DFT results

rev-vdW-DF2 run on OBO* dissociation to BO* + O* at the (211) surface of iridium (remark: not checked against measurements) finished: reaction energy E_rxn, non-interacting separate adsorbates = 0.21 eV
PBEsol ΔSCF on r2SCAN+rVV10 geometries run on non-crystalline Si3N4 functionalized with NH2 at 4.3 groups/nm² and NH at 4.3 groups/nm², F atom (bonded to Si of the surface; F-surface Si 1.65 Å) of reacted XeF2 (split into Xe (with no bond to the surface) and 2 × F (on Si)), at a coverage of 0.86/nm² (remark: its lab check passed, but had no case like this; one small patch, and a learned potential made the glass; the surface is metastable, as it has a lower form; other products may be lower) finished: fluorine 1s ionisation energy referred to the adsorbate-free surface's vacuum level after calibration against a single measured line = 689.13 eV
HSE06 + Boltzmann transport with a constant mean free path run on Zr2PdSb3 (space group #115), after r2SCAN structural relaxation (remark: the same calculation in r2SCAN missed its lab check; so anisotropic that a polycrystal's value can lie far from the mean) finished: Hall carrier concentration nH at 295 K (from the magnitude of the mean RH) = 1.27 ×10²² cm⁻³, Hall mobility per nanometre of carrier mean free path (T = 295 K) = 2.41 cm²/(V s)
PBEsol on HSE06 geometries run on alpha-quartz SiO2 (space group #154), niobium incorporated on the silicon sublattice (Nb_Si), charge -1, spin 1, about C2 symmetry, nucleus: Si with 4 O at 1.58 to 1.63 Å, 3.17 Å from the atom with the most spin, mean of 2 alike finished: spin-up minus spin-down electron count in the atom's Voronoi cell = 0.004 electrons